Simulation summary

scalar-relativistic Hartree-Fock run on isolated Ge⁰–In⁰ atom pair, lowest electronic state found, relative to the separated-atom limit (remark: not checked against measurements) finished: interaction energy (1.4 Å apart) = 30.72 eV, interaction energy (1.5 Å apart) = 20.56 eV, interaction energy (1.6 Å apart) = 13.82 eV, interaction energy (1.8 Å apart) = 6.141 eV, interaction energy (2 Å apart) = 1.976 eV, interaction energy (2.2 Å apart) = -0.064 eV
scalar-relativistic ωB97M-V run on isolated Zr⁰–Nb⁰ atom pair, lowest electronic state found, relative to the separated-atom limit (remark: not checked against measurements) finished: interaction energy (0.3 Å apart) = 9994.2 eV, interaction energy (0.35 Å apart) = 6727.9 eV, interaction energy (0.4 Å apart) = 4782.2 eV, interaction energy (0.45 Å apart) = 3394.0 eV, interaction energy (0.5 Å apart) = 2424.4 eV, interaction energy (0.6 Å apart) = 1341.7 eV
r2SCAN run on interstitial H near the a-HfO2/a-Al2O3 interface, depth of 2.3 Å in amorphous HfO2 from interface 2, 1 O neighbor(s) in charge state +1, 2 Hf neighbor(s) in charge state -1 (remark: one site in one model; the H stays a proton, with its electrons on the stack's own atoms; its depth differs with its charge; the same calculation in HSE06 missed its lab check) finished: effective correlation energy U (charge 0) = -2.51 eV
r2SCAN with semicore states run on amorphous InGaZnO4 of low density (4.75 g/cm³), Zn atom (bonded to 4 O at 1.92 to 2.01 Å), defect-free, quenched sample 1 (remark: such values missed their lab check; a learned potential made the glass) finished: quadrupole coupling C_Q of ⁶⁷Zn = 18.3 MHz
harmonic transition-state theory on rev-vdW-DF2 run on CH2CH(ads) → C2H2(ads) + H(ads) on NiSi(111) with mixed Ni/Si termination (remark: this method missed its lab check on barriers) finished: log10 of the forward rate constant in s⁻¹ (200 °C) = 0.7, log10 of the forward rate constant in s⁻¹ (300 °C) = 2.9, log10 of the forward rate constant in s⁻¹ (400 °C) = 4.5, log10 of the backward rate constant in s⁻¹ (300 °C, per site at unit coverages) = 3.9
ωB97M-V/C-PCM//B3LYP-D4 run on aqueous cleavage of the Si-Si bond of Si(OH)3-SiH2CH3 (a cluster model of carbon-doped silicon) by OH⁻, 3 extra explicit H2O, [etchant] = 1 M, associative alternative to the lowest pathway found (remark: this method missed its lab check) finished: Gibbs energy barrier at 25 °C (largest rise from the reactants or any minimum reached first) = 43.5 kJ/mol
transition-state theory on ωB97M-V//r2SCAN+rVV10 run on amorphous HfO2 with 6.7 OH per nm², reaction O-H* + Zr(NMe2)4 → O-Zr(NMe2)3* + HNMe2 (Zr(NMe2)4 = tetrakis(dimethylamido)zirconium), 1.19 nm² cell, gas at 10 Pa (remark: r2SCAN+rVV10 missed its lab check on sticking probabilities; an upper limit; no saddle was found; one patch of a glass that a learned potential made; with estimated vibrations) finished: log10 of the reaction probability per collision (250 °C) = 0.0
r2SCAN+rVV10 run on 2×1 reconstruction of the clean Si(001) surface, reaction Si2H6(g) → Si2H5* + H* (dissociative adsorption) at the two atoms of one dimer (bare Si and bare Si), in-plane supercell area 2.36 nm² finished: zero-point correction to the activation barrier (from the adsorbed state) = -0.02 eV, zero-point correction to the transition-state energy (relative to the separated reactants) = 0.00 eV, zero-point correction to the adsorption energy before reaction = 0.02 eV, zero-point correction to the reaction energy (from the separated reactants to the product) = 0.04 eV